Calculated properties

Mo3W2NbS6Se6 in P-62m, -1.5% strain applied along the [0001] axis / rev-vdW-DF2 / mean strain normal to the load axis 0.089 %
CuPt-ordered InGaP2 in R3m, -1% biaxial strain in the (0001) plane / GFN1-xTB (tight binding) / average volume per atom 23.8 A^3/atom
ordered Ga0.625Al0.375N in P3m1 / DFT-r2SCAN / ΔH_f -1.01 eV per atom
TaTiBa2O6 in P4/mmm / DFT-PBE / average volume per atom 13.6 A^3/atom